First-principles data

With PBEsol, we obtain for the band of the O-H stretch of OH bonded to Si (one mode per cell) at the reacting site after the step O-H* + SiMe3(OMe) → O-SiMe2(OMe)* + CH4 on (101)-oriented alpha-cristobalite SiO2 with 4.9 Q3 Si-OH surface sites per nm² (1.6 nm² cell) (remark: not checked against measurements; the product may have lower forms) an IR band intensity per simulation cell (electric field along the surface normal) of 0.5 km/mol.